Computed values

DFT-r2SCAN run on cubic Cu (copper) (Fm-3m), free-standing (100) slab, 1.07 nm thick,, d = 6 ML, current parallel to [001], T = 300 K (remark: not checked against measurements) finished: ballistic conductance per width = 14.1 G₀/nm, ballistic conductance per cross-sectional area = 1.02 ×10¹⁵ S/m², ratio to the bulk's ballistic conductance per area = 0.918, ratio to the bulk's conductivity (at the same constant relaxation time) = 0.861
ωB97M-V/SMD//B3LYP-D4 run on the aqueous cleavage of the Al-O bond of Al(OH)2(H2O)-OAl(OH)2(H2O) (a cluster model of Al2O3) by H2O2 (keeping its O-O bond), 3 further explicit waters, etchant at 1 mol/L, a path on which the metal first binds the new group (remark: this method missed its lab check; includes the metal's uptake of water; the metal may hold too few waters; forms with a further bridge, which can be much lower, were left out) finished: electronic energy of the product complex relative to the separated reactants = -55.9 kJ/mol
r2SCAN+rVV10 run on B-doped layered hexagonal AlN (2.08% of cation sites, layers held flat), zero external stress, random alloy modelled by one Al47BN48 SQS (remark: not checked against measurements) finished: lattice constant a = 3.269 Å, lattice constant c = 4.162 Å
r2SCAN molecular dynamics run on (100)-oriented Si slab with a 2×1 reconstruction and every dimer atom singly terminated by F, one impact of a neutral 25 eV Ar atom, incident along the normal, aimed at a point 0.1 Å from the highest Si atom, on a line that passes 0.59 Å from F 1.5 Å above the top and 0.10 Å from Si at the top, slab at 0 K, depths below the host's highest atom, negative above it (remark: one trajectory, not a mean) finished: depth of the projectile (at 1.2 fs) = -4.69 Å, depth of the projectile (at 7.1 fs) = -4.04 Å, depth of the projectile (at 13.1 fs) = -3.39 Å, depth of the projectile (at 19.7 fs) = -2.76 Å, depth of the projectile (at 21.3 fs) = -2.63 Å, depth of the projectile (at 30.3 fs) = -2.14 Å
DFT-r2SCAN run on orthorhombic Nb1 Ni1 P1 (Pnma), r²SCAN geometry, b < a < c setting finished: ballistic conductance per area (across the (001) plane) = 0.192 ×10¹⁵ S/m², ballistic conductance per area (across the (100) plane) = 0.172 ×10¹⁵ S/m², ballistic conductance per area (across the (010) plane) = 0.173 ×10¹⁵ S/m², ballistic conductance per area (across the (110) plane) = 0.176 ×10¹⁵ S/m², ballistic conductance per area (across the (101) plane) = 0.189 ×10¹⁵ S/m², ballistic conductance per area (across the (011) plane) = 0.178 ×10¹⁵ S/m²
r2SCAN+rVV10 run on one In atom on free-standing monolayer 1H-MoS2 with two neighbouring S vacancies in the upper face, where it lands from above finished: Bader charge of In = 0.56 e, Hirshfeld moment of In = 0.01 μB, net spin moment = 1 μB, shortest In-S distance = 3.12 Å, shortest In-Mo distance = 3.37 Å
r2SCAN with a full core hole run on In-Ga-Zn oxide (amorphous, 4:2:3 metal atomic ratio), mean spectrum of 8 random O atoms, melt-quench model no. 2, without defects, 1 eV smearing, energy calibration from the experimental ZnO peak position (remark: not checked against measurements; a learned potential made the glass) finished: peak cross-section of the O K-edge absorption (the only peak) = 0.81 Mb
optB88-vdW//rev-vdW-DF2 run on H-transfer step from adsorbed SiH2Br to the Mo(110) surface, SiH2Br* → SiHBr* + H* (remark: the same calculation in rev-vdW-DF2 missed its lab check) finished: activation barrier from the adsorbed reactant = 0.13 eV
PBE0-D3(BJ)//ωB97X-D3(BJ) run on gas-phase dissociative ionization e⁻ + AlMe2(dmp) → AlMe(dmp) + CH3⁺ + 2 e⁻, dmp: 3-dimethylaminopropyl (remark: not checked against measurements) finished: thermochemical threshold energy at 0 K = 13.49 eV
r2SCAN+rVV10 run on amorphous Al2O3 with 7.2×10¹⁴ OH/cm², GaCl3 adsorbed on a full inhibitor layer of (dimethylamino)trimethylsilane (bound by SiMe3(NMe2) + H* → SiC3H9* + C2H7N; 2.7 per nm²), less one molecule per cell,, simulation cell cross-section 1.11 nm² (remark: one patch of a glass that a learned potential made; the slab has a lower form) finished: shortest distance from the molecule's Cl to the surface's H = 2.18 Å, shortest distance from the molecule's Ga to the surface's O = 1.91 Å, height of the precursor's Ga above the undisturbed layer's top heavy atom = -1.7 Å, net Bader charge of the adsorbed molecule = -0.10 e
DFT-r2SCAN run on HfO2 (Pca21), vacancy of O, on the O site with 4 Hf neighbours at a mean 2.18 Å, net spin 1 μB at charge +1 and 0 μB at charge 0, in a metastable form at charge +1 (remark: such energies were too low in their lab check) finished: vertical emission energy if radiative (electron capture at charge +1) = 0.89 eV, vertical photoionization energy (electron release from charge 0) = 2.81 eV, vertical emission energy if radiative (hole capture at charge 0) = 2.13 eV, vertical photoionization energy (hole release from charge +1) = 4.05 eV
optB88-vdW//rev-vdW-DF2 run on bond cleavage in B2* to give 2 B* at the tetragonal WSi2(112) surface terminated by Si atoms (remark: not checked against measurements; an adsorbed atom has sunk below the surface) finished: reaction energy (each species adsorbed separately) = 0.27 eV
rev-vdW-DF2 run on Mo(NH)I2 adsorbed on Mo/N-terminated β-Mo2N(001) (remark: the program warned about an electronic state; some starts fell apart, so it may be short-lived) finished: shortest bond from adsorbate Mo to surface Mo = 2.29 Å, shortest bond from adsorbate I to surface Mo = 2.80 Å, shortest bond from adsorbate N to surface Mo = 2.06 Å, longest Mo-I bond length within the adsorbate = 3.06 Å, Mo-N bond length within the adsorbate = 1.90 Å, N-H bond length within the adsorbate = 1.03 Å
DFT-r2SCAN run on In-Ga-Zn oxide (amorphous, 1:1:4 metal atomic ratio), Zn atom (bonded to 5 O; 2.49 Å from the defect) at interstitial H (charge -1; as a hydroxyl; nearest metals In at 2.4 Å, Zn at 2.5 Å, In at 2.6 Å, Zn at 2.6 Å and Ga at 3.5 Å) (remark: not checked against measurements; a learned potential made the glass; it may ionize in a larger cell; metals trap two of the electrons, and in HSE06 such forms are almost never as stable as charge +1; without the cell's charged background, about 0.2 eV higher per unit of positive charge; with the core hole its sign may differ) finished: initial-state Zn 1s binding-energy shift (relative to its element's mean in the defect-free film) = -0.46 eV, initial-state Zn 1s binding-energy shift (relative to the same atom without the defect) = -0.13 eV
DFT-r2SCAN run on an N vacancy in a stack of amorphous Al2O3 between TiN(001) electrodes, in the electrode's outer plane at interface 1, at a site bonded to 1 Al + 5 Ti, 8.6×10¹³ per cm² (remark: one site in one model) finished: shortest distance across the vacancy, Al-Ti = 2.94 Å
r2SCAN+rVV10 run on otherwise uncovered (10-10) surface of GaN, reaction Ga(CH3)2* + H* → GaCH3* + CH4(g) (elimination from an adsorbed fragment; the group's CH3 leaves with the other site's H) at two bonded surface atoms (Ga-H and N-Ga(CH3)2), periodic surface cell, 1.32 nm² finished: zero-point correction to the activation barrier = -0.04 eV, zero-point correction to the reaction energy (to the separated products) = 0.03 eV
optB88-vdW//r2SCAN+rVV10 run on clean ruthenium (0001) surface, reaction Hf(NMe2)4 → C8H23HfN4* + H* (by C-H scission; Hf(NMe2)4 = tetrakis(dimethylamido)hafnium) at a full inhibitor layer of chlorotrimethylsilane (bound by SiMe3Cl → SiC3H8Cl* + ½ H2; 1.9 per nm²), simulation cell cross-section 1.57 nm² (remark: not checked against measurements; other bonds change too; the inhibitors move aside, over an unknown barrier) finished: reaction energy (from the separated reactants to the adsorbed products) = -2.13 eV
RPBE//rev-vdW-DF2 run on the reaction SiF2CH3* → CH3* + SiF2* on W(110) (remark: not checked against measurements) finished: reaction energy (each species adsorbed separately) = -0.06 eV
HISS run on interstitial H in a-InGaZnO4 at a reduced density of 4.75 g/cm³, realization no. 5 of the 168-atom cell (remark: a learned potential made the glass; the activation energy is too high, to judge by measurements) finished: long-range migration barrier from the deepest site (charge +1) = 1.62 eV
scalar-relativistic PBE0 run on neutral Ne atom interacting with a neutral Sc atom in vacuum, lowest-energy state found, with respect to the isolated atoms (remark: not checked against measurements) finished: interaction energy (1.5 Å apart) = 5.620 eV, interaction energy (1.6 Å apart) = 3.603 eV, interaction energy (1.8 Å apart) = 1.562 eV, interaction energy (2 Å apart) = 0.789 eV, interaction energy (2.2 Å apart) = 0.474 eV, interaction energy (2.4 Å apart) = 0.303 eV
DFT-PBEsol run on bare beta-Si3N4 (0001), band of the antisymmetric deformation of CH3 bonded to N (mixed with the scissor of CH2 bonded to C and N; antisymmetric deformation of CH3 bonded to C; the higher in wavenumber of 2 such; 7 modes per cell) at the reacting site after the step Hf(NEtMe)4 → Hf(NEtMe)3* + NEtMe*, supercell cross-section 1.5 nm² (remark: not checked against measurements; the product may have lower forms) finished: infrared intensity (per cell, field normal to the surface) = 16 km/mol
B2GP-PLYP-D3(BJ)//ωB97X-D3(BJ) run on the gas-phase dissociation Ta(OMe)2 → Ta(OMe) + OCH3 (remark: not checked against measurements; a ground state's spin is unsure; spin-contaminated) finished: bond dissociation energy at 0 K = 5.67 eV
r2SCAN+rVV10 run on α-cristobalite SiO2(101) with 2.4 OSiMe3 and 2.4 OH per nm² (remark: one of several forms of this termination; a thin slab's edges, which may be those of its other face) finished: valence band maximum relative to the vacuum level = -6.86 eV
ωB97M-V//ωB97X-D3(BJ) run on gas-phase ion-pair process e⁻ + TeO(OH)2 → TeO(OH)⁺ + OH⁻ + e⁻ (remark: not checked against measurements) finished: thermochemical threshold energy at 0 K = 10.23 eV
r2SCAN-D4//ωB97X-D3(BJ) run on gas-phase ion-pair formation e⁻ + SiI(NMe2)3 → Si(NMe2)3⁺ + I⁻ + e⁻ (remark: not checked against measurements) finished: thermochemical threshold energy at 0 K = 5.45 eV
vdW-DF2 run on SiCl4 adsorbed on the clean Co(0001) surface, coverage 1.19 per nm², reacted: split into SiCl2 (on Co) and 2 × Cl (on Co), 2 Si-Cl bonds opened (remark: the same calculation in r2SCAN+rVV10 missed its lab check; other products may be lower) finished: reactive adsorption energy from the gas (negative if exothermic) = -1.43 eV
HISS run on wurtzite AlN (P63mc), Ru on Al's site, net spin 1 μB at charge 0 and 2 μB at charge -1 (remark: the spin is unsure; such values missed their lab check) finished: relaxation energy (charge 0, from the geometry of charge -1) = 0.79 eV, Huang Rhys factor (charge 0, from the geometry of charge -1) = 10, effective phonon energy (charge 0, along the 0/-1 configuration coordinate) = 70 meV, relaxation energy (charge -1, from the geometry of charge 0) = 0.81 eV, Huang Rhys factor (charge -1, from the geometry of charge 0) = 11, effective phonon energy (charge -1, along the 0/-1 configuration coordinate) = 67 meV
PBE0-D3(BJ) run on gaseous [Ga(vinyl)3]2 finished: dipole moment = 0.17 D, HOMO energy = -7.46 eV, computed HOMO-LUMO gap = 6.20 eV, zero-point energy = 665.2 kJ/mol, standard entropy at 298 K = 627 J/(mol K), harmonic wavenumber of the strongest infrared band = 997 cm-1
r2SCAN+rVV10 run on gadolinium-doped ZrO2, monoclinic P21/c polymorph, 6.25% cation-site substitution, 1.56% of O sites vacant as compensation, in-plane lattice fixed to the polar phase's (111) plane at +3% biaxial strain, most stable orientation of this phase, one Zr30Gd2O63 special quasirandom structure finished: mean Bader charge of Gd = 2.20 e, mean Bader charge of Zr = 2.68 e, mean Bader charge of O = -1.34 e
rev-vdW-DF2 run on CCHCHCHC adsorbed on Al-terminated γ-TiAl(110) finished: net Bader charge on the adsorbate = -3.61 e, work function change on adsorption (one adsorbate per 1.37 nm²) = -0.22 eV, highest harmonic wavenumber of the adsorbate = 3063 cm-1
r2SCAN on r2SCAN+rVV10 geometries run on SiOCN (amorphous, 11 at% H, model formula Si40O40N18C10H14), reaction Si-N + H2 → Si-H + H-N of one molecule with one Si-N bond, at one 1.74 Å bond picked for a low transition state, with the attacked Si bonded to 1 O, 1 N and 2 C, and the leaving N to 1 H and 2 Si at angles of 113° and 121° to the bond (remark: the same calculation in r2SCAN+rVV10 missed its lab check on reaction energies; the glass is a bond-switching model) finished: reaction energy (from the free gas and the empty glass, negative if favourable) = 0.85 eV
DFT-PBEsol run on w-AlN with 25% of the cation sites occupied by Mg and 25% by Hf (dopants in every other c-plane only), Al24Mg12Hf12N48 supercell, zero stress, monodomain (remark: the same calculation in r2SCAN+rVV10 missed its lab check) finished: piezoelectric constant d33 = 23.9 pm/V, piezoelectric constant d31 = -8.9 pm/V, piezoelectric constant d15 = -5.0 pm/V, piezoelectric constant d33,f of a clamped film (along c) = 12.20 pm/V